Simulation summary

Calculations on a bilayer of boron phosphide on WSSe (S-W-Se from the bottom) in AbA Cb stacking (sites lettered from the bottom, anions in capitals, strained to a common lattice) with HSE06 on r2SCAN+rVV10 geometries (remark: not checked against measurements) yield a VBM energy at K with the top-side vacuum level set to zero of -5.178 eV, a share of the VBM partial charge density in layer 1 from the bottom of 82 %, a share of the VBM partial charge density in layer 2 from the bottom of 18 %, a CB edge position (K point) vs. top vacuum level of -4.154 eV, a layer-projected weight of the conduction band minimum (CBM) on layer 1 from the bottom of 2 % and a layer-projected weight of the conduction band minimum (CBM) on layer 2 from the bottom of 98 %.

With r2SCAN ΔSCF, we obtain for an O atom (neighbours Ga at 1.83 Å (which has 3 O), Ga at 1.84 Å (4 O), Zn at 2.05 Å (4 O); 2.84 Å from the defect) at interstitial H (charge -1; as H on metal; nearest metals Ga at 1.6 Å, Zn at 2.1 Å, Zn at 2.8 Å, Ga at 2.9 Å and Zn at 3.5 Å) in non-crystalline Ga-Zn oxide of metal composition Ga:Zn = 2:1 (remark: not checked against measurements; a learned potential made the glass; usually not the lowest form at this charge; includes a lasting rearrangement of the glass; without the cell's charged background, about 0.2 eV higher per unit of positive charge) an O 1s XPS binding energy shift vs. the mean over O atoms in the defect-free film of -0.33 eV.

With rev-vdW-DF2, we obtain for a bilayer of ZrSSe (Se-Zr-S from the bottom) on ZrSSe (S-Zr-Se from the bottom) sliding from AbC AcB to AbC BaC stacking (sites lettered from the bottom, anions in capitals) (remark: not checked against measurements; sensitive to the choice of valence shells) a line energy of a shear domain wall in the Frenkel-Kontorova model of 0.657 eV/nm, a Frenkel-Kontorova tensile soliton energy of 1.037 eV/nm and a tensile domain wall width (Frenkel-Kontorova model) of 6.63 nm.

With r2SCAN on HSE06 geometries, we obtain for Mg on C's site next to Sn on C's site in C (Fd-3m) (charge +2, spin 1, about C3v symmetry) (remark: such values missed their lab check; probably depends on the cell's size; not corrected for spin contamination) a D_SS of 738 MHz and a magnitude of the spin-spin contribution to the fine-structure parameter E of 0.00 MHz.